According to DFT-HSE06, rhombohedral Ag-Sn compound Ag5Sn (R32) has a DOS within ~0.2 eV of E_F of 0.251 states/eV per atom.
According to PBEsol+SOC, tetragonal lanthanum gold silicide (LaAu2Si2) (I4/mmm) has a DOS within ~0.2 eV of E_F of 0.272 states/eV per atom.
According to DFT-PBEsol, tetragonal titanium selenide (TiSe2) (P4_2/mnm) has a DOS within ~0.2 eV of E_F of 0.216 states/eV per atom.
According to DFT-PBEsol, tetragonal calcium rhodium aluminum silicide (CaRhAl4Si2) (P4/mmm) has a DOS within ~0.2 eV of E_F of 0.195 states/eV per atom, a G_Hill of 56.52 GPa, a Hill Young's modulus E_H of 141.9 GPa, an elastic stiffness constant C11 of 161.2 GPa, an elastic stiffness constant C12 of 60.45 GPa and an elastic stiffness constant C13 of 62.03 GPa.
At the AM05 level, tetragonal silver tin antimonide (Ag4SnSb) (P4/mmm) (+1.5% biaxial strain parallel to (110)) shows a DOS within ~0.2 eV of E_F of 0.337 states/eV per atom and a half-trace of the in-plane stress tensor (compression negative) of 1.846 GPa.
At the DFT-r2SCAN level, tetragonal V-Mo compound V3Mo5 (P4/mmm) (-1.5% biaxial strain parallel to (001)) shows a DOS within ~0.2 eV of E_F of 0.535 states/eV per atom, an E_strained − E_unstrained of 9.845 meV atom⁻¹ and a half-trace of the in-plane stress tensor (compression negative) of -7.582 GPa.
At the revTPSS level, cubic Sr-Ag-Al compound Sr2AgAl (Fm-3m) shows a DOS within ~0.2 eV of E_F of 0.810 states/eV per atom and an average electron speed at the Fermi level of 4.345 10⁵ m/s.
At the BEEF-vdW level, Cu2GeSTe2 (Imm2) (+3% uniaxial strain along [001]) shows a DOS within ~0.2 eV of E_F of 0.310 states/eV per atom, an E_strained − E_unstrained of 2.077 meV atom⁻¹ and a longitudinal stress in uniaxial tension (+) or compression (−) of 0.933 GPa.
At the DFT-HSE06 level, cubic Cr-Au compound CrAu3 (Pm-3m) shows a DOS within ~0.2 eV of E_F of 0.214 states/eV per atom, a spin polarisation in the vicinity of the Fermi level of -21.43 % and a largest on-site spin moment of 4.196 μB.
At the DFT-PBEsol level, orthorhombic La-Ir-In compound La4IrIn3 (Pmm2) shows a DOS within ~0.2 eV of E_F of 1.005 states/eV per atom.
At the DFT-r2SCAN level, orthorhombic Mo-Ir compound MoIr5 (Cmmm) (at the lattice parameters of CrIr5) shows a DOS within ~0.2 eV of E_F of 0.658 states/eV per atom.
At the AM05 level, tetragonal Ta-Cr-Ir compound Ta2CrIr (P4/mmm) (-3.6% (001) biaxial strain, out-of-plane dimension fixed) shows a DOS within ~0.2 eV of E_F of 0.592 states/eV per atom and an average electron speed at the Fermi level of 4.042 10⁵ m/s.